| Crystal | Space group | System | Method | Remark | Result |
|---|---|---|---|---|---|
| monoclinic InGaZnO₄ | P2/m | Ir_Ga center, Ga and Zn ordered in rows, charge 0, spin 1, about Cs symmetry, nucleus: Ir with 5 O at 2.02 to 2.10 Å, part of the defect and with the most spin | r²SCAN on HSE06 geometries | transition-metal guests' couplings missed their lab check; the orbital term is left out, and may be large; the isotropic part lacks core polarization; in a test radical the isotropic part was over 25% off the all-electron value | anisotropic ¹⁹³Ir hyperfine constant b (A∥ = a + 2b) -19.0 MHz |
| adsorbed O₃ on graphite(0001) | - | non-dissociative adsorption, θ = 0.77 nm⁻² | r²SCAN+rVV10 | - | adsorption energy, defined as E(adsorbate/surface) − E(surface) − E(free adsorbate) -0.43 eV |
| clean (111) surface of rhodium | - | surface Rh atom (bonded to 9 Rh, and to Ga of the adsorbate; level with the adsorbate-free surface's top heavy atom) beside intact adsorbed GaCl3, adsorbed at a surface density of 1.01 × 10¹⁴ per cm² | r²SCAN on r²SCAN+rVV10 geometries | at best metastable, as a reacted form is lower | initial-state Bader charge of Rh (no core hole) -0.26 e; Bader charge of Rh with the core hole (hole charge included) -0.35 e |
| nitrogen on the oxygen site near the interface of a-HfO₂ on a-InGa₃Zn₂O₈ | - | mixed Hf/Zn coordination (3 Hf, 1 Zn), 1.9 Å inside a-HfO₂ from interface 1 | HISS | one site in one model; a metastable level in HSE06; includes a wider rearrangement of the stack; the same calculation in HSE06 missed its lab check | (+2/+1) charge transition level above the a-InGa₃Zn₂O₈ VBM 2.70 eV |
| unpassivated clean InSb(110) surface | - | reaction AsH3(g) → AsH2* + H* (dissociative adsorption; AsH2 goes to the In atom and H to the Sb atom) at two bonded surface atoms (bare In and bare Sb), slab model with a 1.80 nm² lateral cell | HSE06-D3(BJ)//r²SCAN+rVV10 | not checked against measurements | adsorption energy prior to reaction, negative for binding -0.73 eV; E_rxn (product vs. separated reactants) -0.31 eV; E_rxn at the most stable site found (product vs. separated reactants) -0.65 eV |
| AlH3(N(CH3)3) adsorbed on Al-terminated θ-CuAl2(001) precovered with 0.5 iPr-amd per nm² | - | 1.83 nm² cell, iPr-amd: N,N'-diisopropylacetamidinate | optB88-vdW//rev-vdW-DF2 | the same calculation in rev-vdW-DF2 missed its lab check on clean surfaces | energy of adsorption (negative = exothermic) -1.65 eV |
| cubic BAs | - | v_B-C_As, charge -1, C3v symmetry, local vibrational mode: the highest of 5, 2-fold degenerate | RPBE at r²SCAN's lattice | the ground state's spin is unsure; another spin is lower in r2SCAN | harmonic wavenumber for a supercell of 64 lattice sites with single-k-point sampling 900 cm-1 |
| non-crystalline In–Ga–Zn oxide with [In]:[Ga]:[Zn] = 1:4:1 | - | O atom (bonded to 1 In, 1 Ga and 1 Zn; 3.18 Å from the defect) at an O vacancy (charge 0; the missing O was bonded to 1 In, 1 Ga and 1 Zn; nearest metals Ga at 1.5 Å, In at 1.6 Å, Zn at 2.2 Å, Ga at 3.3 Å and Ga at 3.6 Å) | DFT-r2SCAN | not checked against measurements; a learned potential made the glass; with the core hole its sign may differ | initial-state O 1s core-level binding energy shift relative to the O average in the defect-free film -0.04 eV; O 1s binding energy shift in the initial-state approximation, relative to the same atom without the defect 0.11 eV |
| gaseous TaF5(CO) | - | name: carbonylpentafluorotantalum | binary-encounter-Bethe (BEB) theory on G0W0 levels//ωB97X-D3(BJ) | not checked against measurements | maximum total electron-impact ionization cross section 12.1 Å²; incident electron energy at maximum ionization cross section 114 eV |
| CdTe:As (F-43m, N_As = 4.5×10²⁰ cm⁻³, 3.12% of Te sites) | - | periodic impurity array (q = 0), undoped r2SCAN+rVV10 latt. params., w/o SOC | HSE06 on r²SCAN geometries | not checked against measurements | energy shift of the top of the valence band on doping, with the cores of the host atoms lined up 0.093 eV; Bloch spectral weight of the VB edge 95 %; percentage contribution of arsenic to the valence band maximum (VBM) 5.3 %; conduction-band shift ΔEc relative to the undoped crystal, aligned at the host cores 0.016 eV; fraction of spectral weight preserved at the conduction band edge 100 %; As character of the CBM 1.6 % |
| acid dissociation [Sn(C₂HO₄)(H₂O)₃]⁺(aq) ⇌ [Sn(C₂O₄)(H₂O)₂](aq) + H₂O + H⁺(aq) | - | ligand, in any protonation state: oxalate | LC-ωPBE-D3(BJ)/SMD//B3LYP-D4 with no outer waters and a literature proton hydration energy | the same calculation in ωB97M-V/SMD missed its lab check; the method's mean absolute error on like measurements is 4.1 log units | pKa (25 °C) -5.6 |
| ordered Hf₀.₅Zr₀.₅O₂ | Pc | N_O-Al_Hf, polar orthorhombic phase, Hf and Zr in alternate (001) planes, charge -1, spin 1/2, on the O site with 2 Hf and 1 Zr at a mean 2.11 Å, about C1 symmetry, nucleus: Al with 5 O at 1.91 to 2.06 Å and 1 N at 1.97 Å, part of the defect, 1.97 Å from the atom with the most spin | DFT-HSE06 | this charge is never the stable one; the isotropic part lacks core polarization | principal ²⁷Al hyperfine coupling of smallest magnitude -34.6 MHz; intermediate-magnitude principal component of A(²⁷Al) -37.1 MHz; largest-magnitude principal value of the ²⁷Al hyperfine tensor -37.3 MHz |
| Ga at the Si site near the Si₃N₄-on-Al₀.₂₅Ga₀.₇₅N polar-face interfaces | - | 4.0 Å into the amorphous Si3N4 from interface 1, the metal face, (0001), of Al0.25Ga0.75N against Si3N4, at a site bonded to 4 N, Fermi level at the VBM of Al0.25Ga0.75N, against α-Ga and Si | DFT-HSE06 | one site in one model; its rebonding leaves an atom further out short of a bond; a hybrid's energy for a metal is a doubtful reference; not checked against measurements | formation energy, charge state +1 3.12 eV |
| WSe₂ | - | struck W lattice atom, polytype 2H, knock-on atom with 6 bonds to Se, 150-atom box at 0 K, r2SCAN+rVV10 cell parameters, knock-on direction roughly 3° from [0001] and 48° away from heading toward a bonded neighbor, Se atom 4.9 Å ahead lying 0.2 Å off the launch axis, initial kinetic energy 17.2 eV, one simulation | DFT-r2SCAN | not checked against measurements; run without spin, though a magnetic state lies lower | total formation energy of the relaxed residual defects 8.15 eV |
| gas-phase abstraction Mo((CH3)3CN)2Cl2 + CH3 → Mo((CH3)3CN)2Cl + CH3Cl | - | - | ωB97X-D3(BJ) | - | 298 K reaction entropy at 1 bar 21.9 J/(mol K); ΔZPVE from reactants to products 16.3 kJ/mol |
| amorphous In-Zn mixed oxide with a molar In-to-Zn ratio of 2:1 | - | In atom (neighbours O at 2.06, 2.10, 2.11, 2.17 and 2.19 Å; nearest metal Zn at 3.17 Å; 2.39 Å from the defect) at an O vacancy (charge +2; the missing O was bonded to 2 In and 1 Zn; nearest metals In at 2.4 Å, Zn at 2.6 Å, In at 2.8 Å, In at 3.0 Å and In at 3.1 Å) | DFT-r2SCAN | not checked against measurements; a learned potential made the glass; without the cell's charged background, about 0.2 eV higher per unit of positive charge; with the core hole its sign may differ | initial-state In 1s core-level binding energy shift relative to the In average in the defect-free film 0.13 eV; In 1s binding energy shift in the initial-state approximation, relative to the same atom without the defect 0.29 eV |
| gaseous Hf(OEt)4 | - | name: tetraethoxohafnium | binary-encounter-Bethe (BEB) theory on G0W0 levels//ωB97X-D3(BJ) | not checked against measurements | electron-impact total ionization cross section (TICS) at 10 eV 0.0555 Å²; electron-impact total ionization cross section (TICS) at 12 eV 1.23 Å²; electron-impact total ionization cross section (TICS) at 15 eV 4.42 Å²; electron-impact total ionization cross section (TICS) at 20 eV 12.1 Å²; electron-impact total ionization cross section (TICS) at 30 eV 23.4 Å²; electron-impact total ionization cross section (TICS) at 50 eV 33.1 Å² |
| 4H-SiC | - | Os_Si center, 4H polytype, charge -1, spin 1/2, on the hexagonal site of Si, about Cs symmetry, nucleus: Os with 4 C at 2.00 to 2.06 Å, part of the defect and with the most spin | DD-PBE0 on HSE06 geometries | - | net unpaired spin inside the atomic Voronoi polyhedron 0.348 electrons |
| hexagonal Ru | P6₃/mmc | fully relaxed (0001)[21̄1̄0] shear deformation | DFT-r2SCAN | - | strain normal to the shear plane at 1.4% shear strain 0.0 %; strain normal to the shear plane at 3.5% shear strain 0.1 %; strain normal to the shear plane at 7% shear strain 0.4 % |
| m-HfO₂ | - | Liᵢ-Si_Hf, charge 0, spin 1/2, about C1 symmetry, nucleus: O with 1 Si at 1.64 Å and 2 Hf at 2.10 to 2.19 Å, 1.64 Å from the atom with the most spin | r²SCAN on HSE06 geometries | this charge is never the stable one; in a test radical the isotropic part was over 25% off the all-electron value | ¹⁷O Fermi contact term -57.4 MHz; axial component of the ¹⁷O hyperfine tensor, (A∥ − A_iso)/2 -9.10 MHz |
| H elimination step Mo(N(CH₃)₂)4(ad) → Mo(CH₃NCH₂)(N(CH₃)₂)3(ad) + H(ad) on Zn-modified Mo(110) (14.3 Zn adatoms/nm²) | - | slab area 1.75 × 10⁻¹⁴ cm² per cell | rev-vdW-DF2 | the barrier may be too high, as the path starts above the reactants' lowest state | d(C–H) at the transition state for the bond being cleaved 2.13 Å; magnitude of the TS imaginary frequency with the slab atoms held fixed 408 cm-1; net adsorbate charge at the transition state from Bader analysis -0.31 e; zero-point vibrational energy correction to the forward reaction barrier -0.14 eV |
| β-Si₃N₄ | - | Oᵢ-Oᵢ, spin magnetic moments of 0 and 1 μB in charge states 0 and -1, respectively, metastable in charge state 0 | DFT-HSE06 | from an extrapolated curve; such barriers missed their lab check, and real ones can be far lower | hole capture barrier Eb (classical, CCD, initial charge state q = -1) 0.05 eV |
| clean (110) surface of copper | - | band of the Mo-Cl stretch of Cl bonded to Cu and Mo (one mode per cell) at the reacting site after the step MoO2Cl2 → MoO2Cl* + Cl*, computational cell 1.1 nm² in area | rev-vdW-DF2 | such values missed their lab check in r2SCAN+rVV10; the product may have lower forms | harmonic vibrational frequency 330 cm-1 |
| gaseous Pt(SiHClCH3)(CH3)(cod) | - | cod: 1,5-cyclooctadiene | ωB97X-D3(BJ) | - | molecular dipole moment 5.57 D |
| deposition of one formula unit of solid TaN from one TaBr₅(g) and 5/3 NH₃(g), releasing 1/3 N₂(g) and 5 HBr(g) | - | - | optB88-vdW//rev-vdW-DF2 | this method missed its lab check, putting depositions too far uphill | electronic energy change of the reaction, ΔE 2.90 eV; reaction free energy at 200 °C with each gas at 1 bar 0.78 eV; reaction free energy at 300 °C with each gas at 1 bar 0.46 eV; reaction free energy at 400 °C with each gas at 1 bar 0.14 eV |
| interstitial Cu at the Σ3 (112)[1-10] symmetric tilt grain boundary in rock-salt TiN | - | areal solute density 1/0.88 nm⁻² | RPBE | not checked against measurements | minimum segregation energy over all sites, referenced to an interstitial site in bulk TiN (negative = attractive) -5.64 eV |
| Si (Fd-3m) with Be on 1.56% of the Si sites (7.7×10²⁰ cm⁻³) | - | periodic array of neutral dopants, at the undoped r2SCAN lattice, no spin-orbit coupling | TASK on r²SCAN geometries | the same calculation in HSE06 missed its lab check | calculated Δ(EC − EV) of the pristine host with the same density p of jellium-compensated holes 0.034 eV; conductivity effective mass of the undoped host with an equal hole concentration in jellium 0.363 m0; unscreened plasma energy of the undoped host at the same hole concentration with a jellium background 2.42 eV |
| m-ZrO₂ | - | v_O-Sr_Zr, lowest-energy structure taken separately for each charge | DFT-HSE06 | not checked against measurements | ΔE^f (q = -2, EF = Ev, hydrostatic, ΔV/V0 = -1.5%) 184 meV; ΔE^f (q = -2, EF = Ev, hydrostatic, ΔV/V0 = +1.5%) -175 meV; change in defect formation energy at -2% biaxial strain in the (001) plane for charge state -2, with the Fermi level at the VBM 590 meV; change in defect formation energy at +2% biaxial strain in the (001) plane for charge state -2, with the Fermi level at the VBM -501 meV; formation energy change ΔE_form at the VBM for defect charge -2 (uniaxial stress ∥ [100], -1% strain) 104 meV; formation energy change ΔE_form at the VBM for defect charge -2 (uniaxial stress ∥ [100], +1% strain) -114 meV |
| atomic boron incorporated interstitially just below the Al-terminated (100) facet of NiAl | - | B areal density 1.5 nm⁻², energetically preferred site in the top 2.15 Å of the solid | r²SCAN+rVV10 on rescaled rev-vdW-DF2 geometries | the same calculation in rev-vdW-DF2 missed its lab check on pure metals; a host atom moved far off its site; metastable, as a structure with a displaced host atom lies lower | E_rel with respect to B_ads 2.26 eV |
| the aqueous conversion of [Fe(C6H6O7)(H2O)3] (octahedral, quintet, ligand bound by 1 alcohol OH and 2 carboxyl O, protonated at carboxyl O and coordinated alcohol O) to [Fe(C6H6O7)(H2O)2] (trigonal bipyramidal, quintet, ligand bound by 1 alcohol OH and 2 carboxyl O, protonated at carboxyl O and coordinated alcohol O) | - | balanced by liquid water; ligand, in any protonation state: citrate | PBE0-D3(BJ)/SMD//B3LYP-D4 with no outer waters | not checked against measurements | standard Gibbs energy change at 25 °C 16.0 kJ/mol |
| interstitial H near the GeO₂/Ge(110) interface | - | 2.4 Å from interface 2 into the Ge, q = +1: bonded to 2 Ge, q = -1: bonded to 1 Ge | DFT-HSE06 | one site in one model | net magnetic moment (spin only) in charge state 0 1 μ_B; shortest bond distance from the H atom, to a neighbouring Ge, charge state 0 1.560 Å; IAO atomic charge of H for the defect in charge state 0 -0.10 e; max. Hirshfeld spin per atom (Ge, q = 0) 0.37 μ_B |
| GaAlAs2 (P-4m2) with Si on 12.5% of the Ga sites (1.4×10²¹ cm⁻³) | - | ordered alloy, periodic array of neutral dopants, at the undoped r2SCAN lattice, no spin-orbit coupling | LAK on r²SCAN geometries | the same calculation in HSE06 missed its lab check | Burstein–Moss shift of the undoped host at the same electron concentration in the rigid-band approximation 0.372 eV; optical effective mass of the undoped host in the rigid-band approximation at the same electron concentration 0.386 m0; bare plasma frequency ωp of the pristine host under rigid-band n-type doping to the same carrier density 2.21 eV |